First-principles data

a Si vacancy near the interface of Si4O5N2 on Si(001), 3.3 Å into the Si from interface 2, at a site bonded to 4 Si
functional: HISS
remark: one site in one model; shallow levels aren't counted; includes a wider rearrangement of the stack; the carrier is trapped on other atoms nearby; its rebonding leaves an atom further out short of a bond; a broken-symmetry spin state
stable charge with the Fermi level at the CBM of Si: 0.00 e

(100) crystal plane of beta-phase ZrF4, as a surface, ligand transfer F* + Ga(CH3)3 → CH3* + GaF(CH3)2, which hands CH3 to a top Zr atom (originally bonded to 6 F), simulation cell with a 1.54 nm² cross-section parallel to the surface
functional: r²SCAN+rVV10
remark: this method missed its lab check on barriers; a higher saddle may lie on the way; a lower path may exist; a more strongly bound state lies off this path
overall barrier (largest rise from any state to a later one, desorption included): 2.02 eV

bare Cu(110), ordered monolayer of the amine C10H6F17N (R-NH2 → RNH2*, R = 1H,1H,2H,2H-perfluorodecyl), 3.19 molecules per nm², 2 per cell
functional: rev-vdW-DF2
remark: not checked against measurements; a thicker slab binds a little more weakly
reaction energy per molecule (from the uncoated surface and the gas, negative if favourable): -1.52 eV
reaction energy per area (from the uncoated surface and the gas, negative if favourable): -4.8 eV/nm²

As-doped GaN (P63mc, 1.39% of N sites substituted, 6.1×10²⁰ cm⁻³), without spin-orbit coupling, periodic arrangement of neutral dopant atoms, undoped bulk r2SCAN cell dimensions
functional: LAK on r²SCAN geometries
remark: the same calculation in HSE06 missed its lab check; other states lie between the host-like edges
calculated change in the band gap on doping (between the host-like band edges): -0.017 eV

Al7 N8 Sc1 (space group #8), lead-on-aluminum substitution (PbAl), atomically ordered alloy, substitution at the 2a Wyckoff site, 4 neighbouring N atoms, average site–N distance 1.91 Å
functional: HSE06
remark: this method missed its lab check
highest stable charge: 1 e

As1 Ga1, interstitial iron (Fe_i), total magnetization (μB): 4 for q = +2, 3 for q = +1, metastable minimum for q = +1
functional: r2SCAN
remark: such values missed their lab check
relaxation energy (charge +2, from the geometry of charge +1): 0.14 eV
Huang Rhys factor (charge +2, from the geometry of charge +1): 9.2
effective phonon energy (charge +2, along the +2/+1 configuration coordinate): 14 meV
relaxation energy (charge +1, from the geometry of charge +2): 0.14 eV
Huang Rhys factor (charge +1, from the geometry of charge +2): 9.0
effective phonon energy (charge +1, along the +2/+1 configuration coordinate): 14 meV

amorphous In-Ga-Zn oxide (In:Ga:Zn = 1:2:1), Zn atom (neighbours O at 1.92, 1.93 and 2.06 Å; H at 1.65 Å; nearest metal Zn at 2.92 Å; 1.65 Å from the defect) at interstitial H (charge -1; as H on metal; nearest metals Zn at 1.6 Å, Ga at 1.8 Å, Ga at 2.6 Å, Ga at 3.2 Å and In at 3.2 Å)
functional: HSE06 ΔSCF on r²SCAN geometries
remark: not checked against measurements; a learned potential made the glass; usually not the lowest form at this charge; includes a lasting rearrangement of the glass; without the cell's charged background, about 0.2 eV higher per unit of positive charge
core-level Zn 2p binding-energy shift (relative to its element's mean in the defect-free film): -0.33 eV

(2×1)-reconstructed Si0.5Ge0.5(100) surface with each dimer atom terminated by one hydrogen atom, etch step (*Si)Ge(OH)3 + H2O(g) + H2O(g) → *SiH + Ge(OH)4(g) + H2O(g) (H2O breaking the last Ge-Si back bond, with a second H2O as the proton's relay; once the site has reacted with 2 H2O), initial coordination shell of the reacting Ge: 3 O at 1.78, 1.79 and 1.80 Å plus 1 Si at 2.40 Å, scissile bond 2.40 Å, supercell area 1.22 nm²
functional: HSE06-D3(BJ)//r²SCAN+rVV10
remark: r2SCAN+rVV10 missed its lab check on barriers; one random arrangement of the alloy; the relay never takes the proton
activation barrier (from the adsorbed state): 2.04 eV
transition-state energy (relative to the separated reactants): 1.10 eV